r2SCAN run on Hf2CN (P4/nmm) finished: lattice constant a = 3.238 angstrom, c-axis lattice parameter = 9.203 angstrom, theoretical density = 13.18 g/cm³, average nearest-neighbor distance ⟨d_NN⟩ = 2.251 angstrom
r2SCAN run on rhombohedral Ge3C (R-3m, No. 166), +0.8% biaxial strain in the (0001) plane finished: lattice constant a = 3.670 angstrom, c-axis lattice parameter = 36.03 angstrom, theoretical density = 5.450 g/cm³, average nearest-neighbor distance ⟨d_NN⟩ = 2.131 angstrom, min. C–1NN distance = 1.992 angstrom, maximum first-shell bond length around carbon = 2.200 angstrom